First-principles data

With r2SCAN+rVV10, against HSE06's band edges, we obtain for a K(Cd) center in tetragonal Be₄CdTe₅ in I4̄m2, No. 119 a defect's acceptor level, above the valence-band top of 0.52 eV and a defect's deepest level, from the nearer band edge of 0.52 eV.
Calculations on the (110) surface of Cu3NbTe2S2 in Cmm2 with r²SCAN yield an ionization potential of 4.65 eV.
Calculations on tetragonal IrHf₅Sb₂ in I4/mcm, No. 140 with r²SCAN yield a density of 13.19 g/cm³, an energy above competing phases of 35 meV/atom, a cohesive energy of 6.17 eV/atom and a states at Fermi level of 0.93 per eV per atom.
With r2SCAN+rVV10, we obtain for Ag2GeTeS2 in Cc a shear modulus of 12 GPa and a Young's modulus of 34 GPa.
With r²SCAN, we obtain for the (021) surface plane of orthorhombic Ba₃O in Cmme, No. 67 a surface energy of 0.26 J/m2.
With r²SCAN, we obtain for In2V2O7 in C2/m a bulk modulus of 150 GPa.
When TlBiTe2 (R-3m) is measured, the density is 8.06 g/cm³. Calculations on rhombohedral thallium bismuth ditelluride (TlBiTe₂) in R3̄m, No. 166 with r²SCAN yield a density of 7.78 g/cm³, an energy above competing phases of -41 meV/atom and a cohesive energy of 2.58 eV/atom.
Calculations on KSbSe2 in P-1 with r2SCAN+rVV10 yield a formation energy of -0.81 eV/atom.
Calculations on antiperovskite InSc₃N in Pm3̄m, No. 221 with PBEsol yield a bulk modulus of 115 GPa.
With r²SCAN, we obtain for rhombohedral Ir₃Co₂ in R3̄m, No. 166 an elongation of the equilibrium shape of 1, a flatness of the equilibrium shape of 1.31, a share of the equilibrium shape on its main form of face of 44 %, a mean surface energy of the equilibrium shape of 2.234 J/m², a formation energy of a 5 nm particle of 0.283 eV per atom and a sphericity of the equilibrium shape of 0.90.
With BEEF-vdW, on RPBE's structures, we obtain for the (001) surface plane of orthorhombic palladium diselenide in Pbca, No. 61 (slab: large) an adsorption energy of O by BEEF-vdW of 2.05 eV, an adsorption energy of CO by BEEF-vdW of -0.02 eV and an adsorption energy of O less that of CO by BEEF-vdW of 2.07 eV.
With r²SCAN, we obtain for the (100) surface plane of orthorhombic Ga₂Ni₃Nb₃ in Cmcm, No. 63 (spin polarization neglected) a work function of 4.26 eV.